orthorhombic W2Cu (No. 69) / r2SCAN / isotropic aggregate VS: 2.300 km s⁻¹ / Debye temperature derived from elastic moduli: 314.6 K
Au5Ag (P-62m) / PBEsol / electrical resistivity at 300 K: 3 micro-ohm cm
rhombohedral La3Au3SbP2H3 (No. 146) / vdW-DF2 / E_form: -0.7 eV atom⁻¹
tetragonal LaYV2O8 (No. 119) / PET-OMat-S (machine-learned potential) / mean atomic volume: 15 Å³/atom
rhombohedral Sc2Ir3Ga (No. 166), lattice fixed to that of Y2Ir3Ga / PBEsol / out-of-plane (c-axis) ρλ product: 8.548 10⁻¹⁶ Ω m²
TaAg2Cu3 (P4mm) / EAM (force field) (remark: doubtful: it relaxed to a cell whose proportions differ from the given one's by over 8%) / elastic stiffness constant C11: 200.6 GPa / elastic stiffness constant C12: 59.05 GPa / elastic stiffness constant C13: 107.3 GPa / elastic stiffness constant C33: 128.0 GPa / elastic stiffness constant C44: 56.56 GPa
trigonal CaInVF6 (No. 149) / HSE06 / E_form: -3.2 eV atom⁻¹
tetragonal K2CaMgAs2 (No. 115) / PET-OMat-S (machine-learned potential) / bulk elastic modulus: 24 GPa